Calculated properties

Pt4Cu2ZnAl [Cmmm], (011) surface by DFT (r2SCAN) (remark: on (011), with the saddle 0.23 eV below the gas) -> energy barrier for dissociating gaseous H$_{2}$O on the surface (r²SCAN) 0.00 eV
Li$_{3}$In$_{3}$Ga$_{2}$Nb$_{4}$O$_{8}$(0001) surface [P$\bar{3}$, #147] by DFT (r2SCAN) (remark: on the Ga side of (0001), next to Ga) -> energy barrier for dissociating gaseous H$_{2}$O on the surface (r²SCAN) 1.25 eV, energy barrier for H$_{2}$O dissociation from the molecularly adsorbed state (r²SCAN) 1.39 eV, r2SCAN transition-state energy for H$_{2}$O dissociation 1.25 eV, E$_{FS}$(H$_{2}$O dissociation, adjacent fragments, r²SCAN) 0.51 eV
Sc4SeS4 [I4/m], (001) surface by DFT (r2SCAN) (remark: on (001), O next to Sc, H to Se) -> energy barrier for dissociating gaseous H$_{2}$O on the surface (r²SCAN) 0.30 eV, energy barrier for H$_{2}$O dissociation from the molecularly adsorbed state (r²SCAN) 1.13 eV, r2SCAN transition-state energy for H$_{2}$O dissociation 0.3 eV, E$_{FS}$(H$_{2}$O dissociation, adjacent fragments, r²SCAN) 0.17 eV
TaNi4IrAuTe2 [C2/m], (100) surface by DFT (r2SCAN) (remark: on (100), next to Au) -> energy barrier for dissociating gaseous H$_{2}$O on the surface (r²SCAN) 1.30 eV, energy barrier for H$_{2}$O dissociation from the molecularly adsorbed state (r²SCAN) 1.55 eV, r2SCAN transition-state energy for H$_{2}$O dissociation 1.30 eV, E$_{FS}$(H$_{2}$O dissociation, adjacent fragments, r²SCAN) 0.94 eV
Ti2AgC [Pmmn], (001) surface by DFT (r2SCAN) (remark: on (001), with the saddle 0.02 eV below the gas) -> energy barrier for dissociating gaseous H$_{2}$O on the surface (r²SCAN) 0.00 eV
Ge30Sb7 [P2/m], (001) surface by DFT (r2SCAN) (remark: on (001), next to Ge) -> energy barrier for dissociating gaseous H$_{2}$O on the surface (r²SCAN) 0.30 eV, energy barrier for H$_{2}$O dissociation from the molecularly adsorbed state (r²SCAN) 0.65 eV, r2SCAN transition-state energy for H$_{2}$O dissociation 0.3 eV, E$_{FS}$(H$_{2}$O dissociation, adjacent fragments, r²SCAN) -1.11 eV
Cr$_{2}$NbO$_{6}$(110) surface [P4$_{2}$/mnm, #136] by the study of a molecule's splitting in DFT (r2SCAN, on a path from the gas that only a learned potential relaxed) (remark: on (110)) -> energy barrier for dissociating gaseous H$_{2}$O on the surface (r²SCAN) 0.00 eV
W$_{2}$Re(001) surface [C2/m, #12] by DFT (r2SCAN) (remark: on (001), next to Re) -> energy barrier for dissociating gaseous H$_{2}$O on the surface (r²SCAN) 0.05 eV, energy barrier for H$_{2}$O dissociation from the molecularly adsorbed state (r²SCAN) 0.64 eV, r2SCAN transition-state energy for H$_{2}$O dissociation 0.05 eV, E$_{FS}$(H$_{2}$O dissociation, adjacent fragments, r²SCAN) -1.62 eV
Ta$_{4}$Zn(001) surface [P2$_{1}$/m, #11] by DFT (r2SCAN) (remark: on (001), nearest to Zn) -> energy barrier for dissociating gaseous H$_{2}$O on the surface (r²SCAN) 0.53 eV, energy barrier for H$_{2}$O dissociation from the molecularly adsorbed state (r²SCAN) 0.92 eV, r2SCAN transition-state energy for H$_{2}$O dissociation 0.53 eV
Ti$_{2}$NbAu$_{2}$B$_{4}$(0001) surface [P$\bar{3}$m1, #164] by DFT (r2SCAN) (remark: on (0001), next to Au) -> energy barrier for dissociating gaseous H$_{2}$O on the surface (r²SCAN) 1.39 eV, energy barrier for H$_{2}$O dissociation from the molecularly adsorbed state (r²SCAN) 1.66 eV, r2SCAN transition-state energy for H$_{2}$O dissociation 1.39 eV
Hf$_{12}$Ga$_{4}$Sn$_{5}$B$_{12}$(0001) surface [P321, #150] by DFT (r2SCAN) (remark: on (0001), O next to Ga, H to Sn) -> energy barrier for dissociating gaseous H$_{2}$O on the surface (r²SCAN) 0.07 eV, energy barrier for H$_{2}$O dissociation from the molecularly adsorbed state (r²SCAN) 0.73 eV, r2SCAN transition-state energy for H$_{2}$O dissociation 0.07 eV, E$_{FS}$(H$_{2}$O dissociation, adjacent fragments, r²SCAN) -0.53 eV
Pb$_{2}$MgZn$_{7}$Sn$_{2}$O$_{8}$(001) surface [P1, #1] by the study of a molecule's splitting in DFT (r2SCAN, on a path from the gas that only a learned potential relaxed) (remark: on the MgO side of (001)) -> energy barrier for dissociating gaseous H$_{2}$O on the surface (r²SCAN) 0.00 eV